Relaxed structures from a DFT study of Ga on Hf's site near the interface of amorphous HfO2 on amorphous InGa3Zn2O8

They can include metastable forms and reference structures, such as a clean host or a free molecule. Learned potentials proposed many of the starting structures, and made any amorphous part.

A periodic cell (Ga31Hf39In10O160Zn20, charge -1), relaxed in r2SCAN:
260
Lattice="11 0 0 0 11 0 0 0 25.96" pbc="T T T"
O 6.331 8.362 0.006
Ga 0.905 4.841 0.176
O 0.642 1.312 0.353
Ga 1.838 9.339 0.546
O 4.54 5.739 0.738
O 4.308 10.979 0.655
O 0.59 8.011 0.793
O 10.296 5.828 0.938
O 3.481 8.45 0.906
Zn 4.78 1.883 0.979
In 9.738 2.442 1.077
O 7.704 9.951 1.336
Zn 7.291 0.85 1.722
O 1.851 5.493 1.677
O 7.199 5.861 1.714
Zn 7.097 7.963 1.796
In 9.789 9.816 1.835
O 1.036 10.346 1.926
Ga 1.4 1.283 2.11
O 6.231 2.617 2.136
Zn 5.72 4.57 2.079
Ga 4.518 9.771 2.091
O 3.159 2.012 2.163
Ga 0.519 6.759 2.261
O 9.054 7.772 2.35
O 0.589 3.019 2.369
O 9.346 0.867 2.472
Ga 8.903 5.61 2.549
In 3.479 6.763 2.451
O 8.911 3.722 2.559
Zn 2.635 3.826 2.685
O 5.245 8.075 2.86
O 5.774 0.058 2.988
O 1.71 7.852 3.152
O 4.239 4.893 3.365
O 3.344 10.16 3.466
Zn 7.561 2.87 3.632
O 10.6 5.787 3.555
Zn 4.046 1.004 3.702
Ga 1.502 9.665 3.725
Ga 0.155 4.052 3.873
O 10.294 9.651 3.988
O 1.17 0.756 4.052
O 8.187 6.044 4.32
In 10.078 0.799 4.514
O 1.891 4.253 4.545
In 9.059 7.955 4.506
Ga 6.752 10.673 4.483
Ga 5.46 7.889 4.712
O 7.107 8.904 4.691
O 8.013 1.011 4.942
O 3.472 6.894 4.859
O 10.233 2.964 5.033
O 6.577 3.595 5.064
Ga 3.45 5.046 5.14
O 3.666 1.992 5.245
Ga 7.218 5.191 5.597
O 1.597 9.324 5.58
O 5.91 6.461 5.738
O 5.856 0.274 5.967
In 1.878 1.3 6.011
Zn 5.051 2.918 6.146
Ga 2.742 8.03 6.09
O 4.55 8.715 6.3
O 9.721 7.919 6.471
O 10.815 0.363 6.568
Zn 10.999 9.348 6.69
Ga 7.452 1.158 6.794
Ga 10.399 3.42 6.807
O 4.047 4.547 6.816
Ga 4.71 10.403 7.077
O 10.521 5.182 7.233
O 1.036 2.708 7.313
O 7.931 5.161 7.324
O 3.007 0.053 7.375
Zn 5.624 7.277 7.418
O 6.271 2.369 7.544
O 9.071 2.34 7.593
Ga 9.09 6.616 7.62
O 2.006 7.46 7.674
O 8.322 10.757 7.741
Ga 9.906 0.66 8.243
Zn 0.908 5.908 8.221
O 7.382 7.662 8.231
O 5.749 10.369 8.571
Ga 4.19 4.695 8.734
O 0.372 9.844 8.655
In 7.633 3.584 8.826
Ga 7.431 9.452 8.838
O 4.506 6.715 8.876
Ga 2.169 10.391 8.888
Zn 1.729 2.681 9.028
Zn 5.471 1.491 9.139
O 3.731 2.906 9.133
O 10.183 6.901 9.2
Ga 2.811 7.439 9.414
O 5.947 4.676 9.511
O 2.339 5.508 9.549
O 3.421 9.217 9.552
O 7.253 1.803 9.845
O 1.924 0.812 9.983
Ga 10.685 8.714 10.004
O 9.967 1.029 10.085
In 6.33 6.66 10.149
O 8.912 9.344 10.103
O 6.403 8.859 10.491
O 8.806 4.18 10.561
O 1.307 7.866 10.585
O 4.806 0.71 10.74
Ga 9.552 5.881 10.674
Ga 4.83 9.895 10.665
O 1.156 3.207 10.781
Ga 8.3 0.98 11.013
Zn 0.522 0.415 11.212
In 3.338 2.075 11.164
O 8.143 6.872 11.192
Ga 1.837 4.937 11.345
O 3.465 4.086 11.732
O 10.969 5.336 11.679
Ga 7.93 8.848 11.691
O 5.17 6.627 11.876
O 10.998 9.589 11.853
In 10.394 3.064 12.049
O 7.756 10.711 12.238
Zn 7.764 4.019 12.368
O 4.439 9.35 12.366
O 8.399 2.115 12.506
Ga 4.776 5.017 12.532
Ga 1.073 8.064 12.497
O 2.032 6.358 12.779
O 2.897 1.055 12.9
O 0.077 1.238 12.924
O 6.065 3.872 13.108
Zn 5.657 8.061 13.162
O 10.541 7.419 13.434
O 7.56 8.257 13.378
O 1.027 3.666 13.49
Zn 10.226 10.428 13.462
O 9.292 4.433 13.583
Zn 3.399 10.269 13.592
Hf 0.1 5.493 13.86
O 2.068 8.675 14.026
Hf 7.415 0.955 14.086
Hf 1.749 1.968 14.227
O 4.179 5.292 14.306
Zn 8.911 7.48 14.519
Hf 3.097 6.955 14.652
O 8.79 10.778 14.799
O 5.717 1.909 14.924
O 4.876 7.928 14.929
O 0.256 10.548 15.095
Hf 5.3 3.866 15.188
O 6.114 10.499 15.199
O 8.573 2.289 15.273
O 1.563 5.747 15.279
O 3.007 10.885 15.402
O 3.134 2.875 15.481
Ga 8.695 4.234 15.572
O 6.953 5.011 15.573
O 9.963 5.75 15.608
O 0.715 1.863 15.946
Hf 9.934 0.914 16.108
O 8.002 7.851 16.157
Hf 1.472 9.44 16.165
Hf 4.727 0.603 16.268
Hf 6.181 8.754 16.328
O 2.667 7.7 16.558
O 10.922 8.033 16.731
Hf 0.589 6.089 17.012
O 0.129 4.003 17.077
Hf 1.937 2.995 17.24
O 5.273 3.967 17.181
O 8.47 4.297 17.493
O 4.749 9.785 17.453
O 10.029 10.396 17.538
O 5.478 7.205 17.558
O 6.069 1.167 17.702
Hf 6.826 5.574 17.76
Hf 9.099 8.496 17.784
O 3.548 1.754 17.885
O 9.526 1.817 17.901
O 2.111 10.08 17.903
O 2.244 4.907 17.985
O 7.367 9.616 17.982
Hf 3.663 8.103 18.369
O 1.089 1.738 18.697
Hf 10.013 3.649 18.735
O 8.21 6.821 18.681
Hf 5.319 2.794 18.848
O 10.754 5.781 18.872
O 1.694 7.572 19.044
Hf 6.591 0.012 19.336
Hf 2.725 0.454 19.347
Hf 10.205 0.457 19.259
O 6.115 4.737 19.44
O 3.874 6.466 19.647
O 10.112 8.407 19.577
O 7.015 2.096 19.848
Hf 1.814 5.656 19.879
O 4.72 0.932 20.024
O 3.503 9.44 20.008
O 8.812 4.513 20.124
O 0.85 10.726 20.226
O 8.49 10.807 20.164
O 0.761 3.94 20.265
O 4.192 3.425 20.427
Hf 9.456 6.445 20.399
O 9.878 2.112 20.479
Hf 0.905 8.73 20.546
O 6.247 9.768 20.988
Hf 4.777 5.316 21.124
O 2.413 1.585 21.151
Hf 7.718 3.268 21.312
O 0.401 6.756 21.289
O 8.114 7.66 21.347
Hf 0.616 2.367 21.468
O 2.695 5.583 21.715
Hf 4.44 9.031 21.833
Hf 8.187 9.602 21.849
Hf 4.253 1.997 22.005
O 6.654 4.876 21.985
O 5.352 7.166 22.003
O 10.319 9.448 21.977
O 2.346 8.416 22.081
O 9.131 5.584 22.394
O 6.27 2.132 22.509
O 4.258 10.94 22.516
O 4.264 3.958 22.893
Hf 7.27 6.633 22.925
O 8.729 2.788 23
Hf 1.684 6.749 23.047
O 0.497 3.484 23.115
O 0.465 0.934 23.213
O 7.28 8.67 23.524
O 8.724 10.75 23.524
Hf 10.728 10.162 23.772
Hf 9.67 4.385 23.901
O 3.202 1.696 24.026
O 0.39 8.199 23.966
O 4.315 8.9 24.008
Hf 7.131 2.18 24.409
O 3.148 6.344 24.389
O 0.359 5.78 24.495
O 5.839 5.943 24.474
Hf 3.953 10.838 24.544
Hf 1.291 2.173 24.638
O 6.097 0.284 24.68
O 8.564 6.468 24.677
Hf 4.173 4.466 24.768
O 1.941 10.274 24.944
O 8.066 3.886 25.125
Hf 7.532 9.948 25.16
O 5.446 2.987 25.399
Hf 10.24 7.344 25.377
Hf 4.673 7.439 25.352
O 10.713 3.487 25.527
O 2.364 3.814 25.465
O 9.641 9.389 25.534
Zn 7.244 5.469 25.816
O 8.225 1.24 25.895

A periodic cell (Ga31Hf39In10O160Zn20, net moment 1 μB), relaxed in r2SCAN:
260
Lattice="11 0 0 0 11 0 0 0 25.96" pbc="T T T"
O 6.319 8.347 0
Ga 0.879 4.834 0.187
O 0.639 1.319 0.371
Ga 1.818 9.339 0.551
O 4.526 5.727 0.729
O 4.285 10.977 0.659
O 0.561 8.015 0.799
O 10.27 5.819 0.948
O 3.462 8.445 0.907
Zn 4.762 1.88 0.982
In 9.736 2.429 1.088
O 7.68 9.951 1.325
Zn 7.274 0.845 1.713
O 1.833 5.488 1.682
O 7.185 5.853 1.701
Zn 7.078 7.957 1.797
In 9.772 9.81 1.832
O 1.027 10.344 1.934
Ga 1.397 1.277 2.127
O 6.214 2.612 2.135
Zn 5.706 4.567 2.07
Ga 4.497 9.766 2.095
O 3.152 2.012 2.179
Ga 0.505 6.757 2.266
O 9.038 7.776 2.334
O 0.583 3.016 2.383
O 9.333 0.853 2.472
Ga 8.893 5.593 2.528
In 3.465 6.756 2.455
O 8.889 3.707 2.555
Zn 2.631 3.826 2.702
O 5.225 8.068 2.863
O 5.758 0.051 2.988
O 1.703 7.843 3.154
O 4.237 4.896 3.376
O 3.333 10.152 3.477
Zn 7.54 2.856 3.626
O 10.584 5.783 3.56
Zn 4.039 0.997 3.712
Ga 1.493 9.65 3.735
Ga 0.159 4.054 3.887
O 10.292 9.634 3.989
O 1.164 0.744 4.066
O 8.162 6.041 4.284
In 10.072 0.788 4.508
In 9.05 7.94 4.494
Ga 6.734 10.643 4.474
O 1.893 4.255 4.564
Ga 5.432 7.877 4.72
O 7.089 8.878 4.692
O 8.002 0.973 4.936
O 3.455 6.893 4.881
O 10.229 2.956 5.034
O 6.588 3.55 5.099
Ga 3.456 5.045 5.163
O 3.668 1.966 5.271
Ga 7.199 5.184 5.549
O 1.602 9.309 5.596
O 5.879 6.431 5.723
O 5.848 0.234 5.978
In 1.883 1.252 6.025
Ga 2.738 8.015 6.133
Zn 5.045 2.898 6.173
O 4.553 8.688 6.346
O 9.711 7.896 6.465
O 10.797 0.324 6.557
Zn 10.997 9.311 6.688
Ga 7.431 1.11 6.769
Ga 10.415 3.396 6.806
O 4.06 4.527 6.843
Ga 4.714 10.379 7.117
O 1.03 2.658 7.323
O 10.504 5.147 7.287
O 7.909 5.185 7.276
O 3.006 0.02 7.403
Zn 5.625 7.219 7.422
O 6.281 2.318 7.58
O 9.058 2.309 7.567
Ga 9.086 6.613 7.631
O 2.002 7.433 7.715
O 8.286 10.748 7.776
Ga 9.902 0.617 8.209
O 7.371 7.643 8.24
Zn 0.889 5.885 8.279
O 5.746 10.401 8.621
In 7.662 3.603 8.682
O 0.359 9.821 8.664
Ga 4.178 4.669 8.779
O 4.506 6.657 8.893
Ga 7.415 9.421 8.858
Ga 2.162 10.352 8.909
Zn 1.707 2.68 9.047
Zn 5.426 1.543 9.187
O 3.721 2.883 9.161
O 10.167 6.892 9.223
Ga 2.808 7.399 9.459
O 5.977 4.628 9.588
O 2.319 5.482 9.609
O 3.42 9.182 9.58
O 1.892 0.788 9.981
O 9.884 1 10.036
Ga 10.679 8.692 10.019
O 7.144 2.044 10.089
O 8.912 9.334 10.125
In 6.299 6.65 10.195
O 8.818 4.17 10.448
O 6.397 8.845 10.494
O 1.29 7.85 10.619
Ga 9.515 5.872 10.703
Ga 4.832 9.896 10.674
O 4.78 0.717 10.777
O 1.079 3.167 10.787
Ga 8.287 0.939 11.012
Zn 0.443 0.445 11.166
In 3.258 2.017 11.216
O 8.117 6.877 11.201
Ga 1.78 4.847 11.413
Zn 7.188 3.488 11.548
O 3.455 4.04 11.721
O 10.919 5.33 11.739
Ga 7.926 8.827 11.7
O 5.047 6.69 11.869
O 0.019 9.6 11.897
In 10.226 3.17 12.098
O 7.705 10.695 12.23
O 4.486 9.372 12.387
O 8.321 2.119 12.5
Ga 4.683 5.069 12.517
Ga 1.067 8.037 12.523
O 10.932 1.295 12.838
O 2.052 6.335 12.83
O 2.761 0.943 12.921
O 6.149 4.078 12.962
Zn 5.664 8.065 13.194
O 1.156 3.684 13.411
O 7.56 8.267 13.394
O 10.555 7.392 13.487
Zn 10.328 10.437 13.507
Zn 3.432 10.239 13.622
O 9.516 4.317 13.807
Hf 0.186 5.484 13.956
Hf 7.434 0.875 14.102
O 2.058 8.656 14.061
Hf 1.519 1.888 14.151
O 4.225 5.251 14.357
Zn 8.892 7.458 14.53
O 5.729 2.002 14.715
Hf 3.141 6.953 14.684
O 8.923 10.747 14.793
Hf 5.641 4.008 15.039
O 4.891 7.953 14.973
O 0.553 10.925 15.059
O 8.461 2.24 15.328
O 6.14 10.606 15.275
O 1.66 5.711 15.379
O 3.067 2.383 15.491
O 7.157 5.163 15.538
O 3.301 10.569 15.527
Ga 8.837 4.251 15.581
O 10.095 5.832 15.731
O 0.432 2.283 15.855
Hf 4.668 0.927 16.134
Hf 9.907 1.005 16.137
Hf 1.556 9.523 16.14
O 7.964 7.879 16.159
Hf 6.169 8.851 16.407
O 2.663 7.692 16.597
O 10.97 8.167 16.648
O 5.356 3.886 17.014
Hf 0.709 6.307 17.069
Hf 1.952 2.888 17.178
O 0.349 4.16 17.273
O 8.578 4.31 17.473
O 5.489 7.18 17.544
O 10.1 10.443 17.491
O 6.033 1.192 17.626
Hf 6.903 5.646 17.735
Hf 9.142 8.535 17.73
O 3.581 1.799 17.917
O 9.523 1.859 17.943
O 4.926 9.732 17.87
O 7.479 9.683 17.911
O 2.17 10.053 17.911
O 2.254 4.829 18.039
Hf 3.682 8.096 18.407
O 1.109 1.668 18.549
O 8.244 6.865 18.662
Hf 5.342 2.83 18.795
Hf 10.024 3.67 18.825
O 10.757 5.819 18.886
O 1.656 7.528 18.985
Hf 6.458 10.943 19.237
Hf 10.124 0.418 19.27
Hf 2.723 0.45 19.347
O 6.094 4.777 19.341
O 10.143 8.465 19.535
O 3.82 6.431 19.642
O 6.975 2.094 19.811
Hf 1.767 5.644 19.949
O 4.684 0.912 20.02
O 8.796 4.539 20.138
O 3.304 9.399 20.095
O 8.4 10.8 20.13
O 0.813 10.773 20.219
O 0.733 3.906 20.274
O 4.228 3.424 20.41
Hf 9.458 6.492 20.402
O 9.868 2.104 20.477
Hf 0.965 8.766 20.528
O 6.173 9.733 20.95
O 2.391 1.618 21.123
Hf 4.762 5.302 21.129
Hf 7.687 3.233 21.297
O 0.406 6.786 21.273
O 8.081 7.676 21.317
Hf 0.583 2.323 21.518
O 2.67 5.581 21.745
Hf 8.127 9.617 21.818
O 6.652 4.875 21.934
Hf 4.399 9.028 21.867
O 10.288 9.464 21.942
Hf 4.245 1.993 21.986
O 5.315 7.157 21.99
O 2.3 8.424 22.15
O 9.136 5.628 22.395
O 6.263 2.128 22.496
O 4.234 10.947 22.519
O 4.26 3.958 22.878
Hf 7.25 6.64 22.911
O 8.726 2.791 22.977
O 0.488 3.486 23.122
Hf 1.645 6.753 23.082
O 0.442 0.931 23.219
O 7.234 8.67 23.498
O 8.684 10.747 23.503
Hf 10.68 10.15 23.749
Hf 9.649 4.394 23.893
O 3.179 1.703 24.02
O 0.328 8.191 23.963
O 4.301 8.905 24.015
Hf 7.119 2.179 24.408
O 5.811 5.941 24.449
O 3.12 6.347 24.4
O 0.326 5.782 24.515
Hf 3.927 10.848 24.553
O 6.076 0.287 24.683
Hf 1.276 2.173 24.655
O 8.528 6.482 24.673
Hf 4.154 4.459 24.762
O 1.925 10.271 24.946
O 8.031 3.902 25.086
Hf 7.5 9.937 25.152
O 5.426 2.983 25.393
Hf 10.197 7.346 25.395
Hf 4.652 7.434 25.356
O 10.684 3.484 25.525
O 2.342 3.815 25.465
O 9.606 9.393 25.522
Zn 7.209 5.475 25.802
O 8.215 1.255 25.891

A periodic cell (Ga31Hf39In10O160Zn20, charge -1), relaxed in r2SCAN:
260
Lattice="11 0 0 0 11 0 0 0 25.96" pbc="T T T"
O 6.313 8.351 0.004
Ga 0.891 4.836 0.171
O 0.641 1.319 0.367
Ga 1.825 9.341 0.542
O 4.53 5.732 0.737
O 4.294 10.976 0.66
O 0.554 8.03 0.801
O 10.279 5.824 0.944
O 3.465 8.442 0.903
Zn 4.77 1.88 0.969
In 9.743 2.427 1.078
O 7.688 9.947 1.328
Zn 7.281 0.843 1.707
O 1.838 5.488 1.674
O 7.193 5.849 1.698
Zn 7.084 7.952 1.789
In 9.781 9.804 1.823
O 1.04 10.346 1.932
Ga 1.404 1.277 2.118
O 6.217 2.612 2.134
Zn 5.706 4.566 2.054
Ga 4.505 9.761 2.088
O 3.161 2.011 2.175
Ga 0.51 6.756 2.257
O 9.04 7.772 2.338
O 0.593 3.013 2.385
In 3.473 6.754 2.445
O 9.346 0.85 2.469
Ga 8.903 5.594 2.521
O 8.903 3.707 2.553
Zn 2.632 3.826 2.693
O 5.234 8.066 2.861
O 5.768 0.05 2.986
O 1.71 7.839 3.15
O 4.241 4.89 3.372
O 3.345 10.147 3.475
Zn 7.545 2.861 3.616
O 10.594 5.782 3.556
Zn 4.047 0.996 3.704
Ga 1.503 9.647 3.728
Ga 0.163 4.052 3.884
O 10.303 9.63 3.983
O 1.176 0.741 4.065
O 8.174 6.035 4.284
In 10.083 0.784 4.503
In 9.059 7.937 4.493
Ga 6.744 10.641 4.47
O 1.899 4.253 4.561
Ga 5.442 7.874 4.715
O 7.099 8.875 4.694
O 8.016 0.965 4.936
O 3.467 6.89 4.877
O 10.241 2.951 5.035
O 6.6 3.545 5.097
Ga 3.464 5.04 5.155
O 3.677 1.958 5.269
Ga 7.211 5.179 5.549
O 1.611 9.306 5.59
O 5.891 6.427 5.718
O 5.858 0.233 5.973
In 1.893 1.244 6.025
Ga 2.75 8.014 6.127
Zn 5.057 2.89 6.171
O 4.564 8.687 6.339
O 9.726 7.89 6.463
O 10.809 0.319 6.555
Zn 0.011 9.306 6.69
Ga 7.445 1.102 6.769
Ga 10.427 3.39 6.808
O 4.069 4.521 6.833
Ga 4.728 10.377 7.116
O 1.041 2.65 7.328
O 10.521 5.143 7.278
O 7.927 5.177 7.273
O 3.016 0.011 7.401
Zn 5.638 7.219 7.416
O 6.295 2.312 7.577
O 9.072 2.303 7.569
Ga 9.099 6.608 7.632
O 2.014 7.433 7.707
O 8.303 10.741 7.769
Ga 9.917 0.61 8.212
O 7.385 7.638 8.228
Zn 0.899 5.887 8.277
O 5.767 10.398 8.612
In 7.672 3.596 8.688
O 0.375 9.811 8.66
Ga 4.185 4.664 8.769
O 4.516 6.658 8.88
Ga 7.428 9.415 8.857
Ga 2.177 10.346 8.913
Zn 1.721 2.668 9.053
Zn 5.437 1.546 9.189
O 3.734 2.877 9.154
O 10.184 6.88 9.222
Ga 2.825 7.397 9.452
O 5.982 4.629 9.559
O 2.336 5.471 9.591
O 3.441 9.18 9.578
O 1.901 0.779 9.982
O 9.899 0.989 10.037
Ga 10.695 8.689 10.026
O 7.154 2.039 10.096
O 8.922 9.321 10.114
In 6.311 6.643 10.185
O 8.826 4.158 10.441
O 6.412 8.839 10.488
O 1.315 7.835 10.605
Ga 9.53 5.852 10.703
Ga 4.848 9.892 10.684
O 4.782 0.712 10.764
O 1.119 3.153 10.804
Ga 8.3 0.93 11.016
Zn 0.46 0.437 11.181
In 3.266 2.017 11.227
O 8.131 6.864 11.182
Ga 1.804 4.853 11.401
Zn 7.228 3.488 11.572
O 3.473 4.043 11.717
O 10.934 5.296 11.73
Ga 7.945 8.812 11.699
O 5.056 6.7 11.85
O 0.024 9.58 11.861
In 10.267 3.136 12.144
O 7.729 10.679 12.23
O 4.521 9.38 12.398
O 8.341 2.105 12.503
Ga 4.692 5.083 12.513
Ga 1.088 8.022 12.514
O 2.062 6.312 12.81
O 2.811 0.933 12.932
O 10.966 1.263 12.859
O 6.154 4.087 12.952
Zn 5.691 8.056 13.196
O 10.565 7.384 13.445
O 7.593 8.23 13.389
O 1.149 3.642 13.462
Zn 10.301 10.386 13.49
Zn 3.458 10.215 13.653
O 9.528 4.298 13.808
Hf 0.192 5.479 13.938
O 2.086 8.643 14.037
Hf 7.438 0.881 14.121
Hf 1.583 1.854 14.196
O 4.246 5.293 14.344
Zn 8.887 7.378 14.553
O 5.75 2.032 14.717
Hf 3.153 6.977 14.707
O 8.894 10.717 14.799
Hf 5.636 4.03 15.042
O 4.905 7.987 14.964
O 0.502 10.788 15.01
O 8.506 2.224 15.325
O 6.106 10.632 15.275
O 1.659 5.717 15.36
O 3.114 2.518 15.493
O 7.169 5.167 15.512
O 3.237 10.656 15.525
Ga 8.861 4.24 15.608
O 10.032 5.882 15.669
O 0.565 2.06 15.927
Hf 9.926 0.944 16.132
Hf 4.624 0.994 16.123
O 7.951 7.892 16.167
Hf 1.514 9.495 16.184
Hf 6.178 8.88 16.415
O 2.708 7.744 16.59
O 10.979 8.103 16.688
O 5.384 3.923 17.022
O 0.13 4.101 17.108
Hf 0.658 6.17 17.066
Hf 1.908 3.019 17.209
O 8.5 4.303 17.486
O 5.485 7.201 17.527
O 10.165 10.415 17.502
O 5.989 1.213 17.62
Hf 6.887 5.652 17.732
Hf 9.159 8.521 17.729
O 3.538 1.845 17.909
O 9.49 1.813 17.929
O 4.95 9.739 17.913
O 7.51 9.725 17.895
O 2.142 10.12 17.915
O 2.281 4.894 18.036
Hf 3.695 8.11 18.419
O 1.084 1.817 18.66
O 8.25 6.867 18.661
Hf 5.319 2.855 18.793
Hf 10.028 3.659 18.75
O 10.762 5.807 18.893
O 1.676 7.55 19.002
Hf 6.43 10.947 19.216
Hf 10.088 0.419 19.284
Hf 2.687 0.51 19.343
O 6.071 4.804 19.353
O 10.142 8.467 19.543
O 3.878 6.526 19.699
O 6.953 2.108 19.798
Hf 1.798 5.649 19.904
O 4.663 0.938 20.015
O 8.802 4.537 20.119
O 3.279 9.442 20.099
O 8.37 10.807 20.139
O 0.791 10.797 20.216
O 0.714 3.955 20.307
O 4.21 3.446 20.412
Hf 9.471 6.478 20.401
O 9.831 2.109 20.482
Hf 0.976 8.777 20.515
O 6.158 9.725 20.932
Hf 4.781 5.322 21.124
O 2.389 1.622 21.16
Hf 7.718 3.229 21.269
O 0.411 6.806 21.272
O 8.086 7.669 21.32
Hf 0.576 2.347 21.479
O 2.683 5.586 21.73
Hf 8.113 9.613 21.812
O 6.671 4.873 21.933
Hf 4.389 9.029 21.852
O 10.265 9.478 21.939
Hf 4.253 2 21.975
O 5.331 7.161 22.029
O 2.305 8.431 22.152
O 9.152 5.623 22.397
O 6.272 2.125 22.491
O 4.245 10.947 22.517
O 4.272 3.956 22.879
Hf 7.257 6.636 22.91
O 8.73 2.788 22.976
O 0.488 3.478 23.12
Hf 1.65 6.75 23.053
O 0.435 0.931 23.217
O 7.237 8.67 23.504
O 8.667 10.757 23.502
Hf 10.665 10.159 23.735
Hf 9.662 4.383 23.883
O 3.189 1.704 24.027
O 0.331 8.2 23.953
O 4.302 8.908 24.013
Hf 7.13 2.177 24.392
O 3.124 6.341 24.395
O 0.337 5.785 24.508
O 5.819 5.933 24.461
Hf 3.937 10.85 24.546
Hf 1.28 2.164 24.639
O 6.081 0.291 24.687
O 8.532 6.489 24.677
Hf 4.159 4.455 24.753
O 1.938 10.28 24.947
O 8.045 3.897 25.085
Hf 7.5 9.934 25.148
Hf 4.653 7.431 25.339
O 5.438 2.986 25.393
Hf 10.207 7.348 25.379
O 10.694 3.487 25.525
O 2.349 3.81 25.461
O 9.603 9.394 25.517
Zn 7.222 5.468 25.799
O 8.22 1.256 25.894
